Simulation summary

formula, space group, method, result
Ta4NiGa, I422, DFT (r2SCAN), C11 333 GPa; C12 160 GPa; C13 158 GPa; C33 320 GPa; C44 79.9 GPa; C66 123 GPa
Eu3Rh4Pb13, Pm-3n, DFT (r2SCAN), C11 108 GPa; C12 43.6 GPa; C44 21.0 GPa
Ti8GaC4, I4/m, DFT (r2SCAN), C16 32.7 GPa
Ni4RhPt5, P4/mmm, DFT (r2SCAN), C11 395 GPa; C12 148 GPa; C13 190 GPa; C33 307 GPa; C44 139 GPa; C66 84.9 GPa
CaAsP, Cc, DFT (r2SCAN), C11 126 GPa; C12 33.0 GPa; C13 26.1 GPa; C22 84.6 GPa; C23 18.7 GPa; C33 68.0 GPa
BaAg2PdF6, C2/m, DFT (r2SCAN), C44 18.4 GPa; C55 22.0 GPa; C66 12.8 GPa; C15 -18.1 GPa; C25 -10.6 GPa; C35 -14.6 GPa
Y2Ni3Si2, C2/m, DFT (r2SCAN), C44 76.4 GPa; C55 46.7 GPa; C66 49.2 GPa; C15 -5.9 GPa; C25 -17.0 GPa; C35 19.6 GPa
TiTaTe4, P2/m, r2SCAN+rVV10, C44 15.9 GPa; C55 15.9 GPa; C66 36.6 GPa; C15 -5.9 GPa; C25 5.8 GPa; C35 -0.1 GPa
C23H32O6, P1, r2SCAN+rVV10, C11 31.6 GPa; C12 10.7 GPa; C13 11.0 GPa; C22 29.6 GPa; C23 21.5 GPa; C33 23.2 GPa
LaAg2SnGe, I4mm, DFT (r2SCAN), C11 127 GPa; C12 48.7 GPa; C13 60.5 GPa; C33 120 GPa; C44 47.3 GPa; C66 34.1 GPa
AuGaSe2, P4_2/m, r2SCAN+rVV10, C16 1.5 GPa
Pd4InSb12, Im-3, r2SCAN+rVV10, C11 133 GPa; C12 55.2 GPa; C44 20.5 GPa